First-principles data

formula & space group & system & theory & remark & result \\
\hline
InBi & P-6m2 & (11-20) surface, 8.6 Å film & DFT-PBEsol & doubtful & density of states within about 0.2 eV of the Fermi energy 0.523 states/eV per atom \\
Na6OTe2 & P-3m1 & - & DFT-HSE06 & - & unit-cell parameter a 6.822 angstrom; c 5.207 angstrom; density 3.238 g cm⁻³; avg. NN distance rNN 2.489 angstrom; minimum nearest-neighbour distance 2.269 angstrom \\
L21 AlCu2Ti & - & - & DFT-HSE06 & - & density of states within about 0.4 eV of the Fermi energy 0.281 states/eV per atom \\
Al2Si2O7 & P21/c & - & DFT-r2SCAN & doubtful & direction-averaged hole mass mh (harmonic mean) 3.112 mₑ \\
Ti2CoGa & P4/mmm & (110) surface, 3.9 Å film & DFT-r2SCAN & - & vacuum work function 4.09 eV \\
TaMo2Si6 & C2/m & - & DFT-r2SCAN & - & unit-cell parameter a 12.09 angstrom; lattice parameter b 4.565 angstrom; c 4.572 angstrom; density 7.259 g cm⁻³; avg. NN distance rNN 2.621 angstrom; angle between the a and c axes of the conventional cell 101.0 deg \\
V2NbS6 & P-31m & - & HSE06+D3(BJ) & doubtful: it includes the strain energy of another functional's geometry & formation energy from the elements -1.14 eV/atom \\
Cr9Ta4 & R-3m & C_i^{0} center, supercell of 52 atoms & r2SCAN+rVV10 & - & density of states within about 0.4 eV of the Fermi energy 0.793 states/eV per atom \\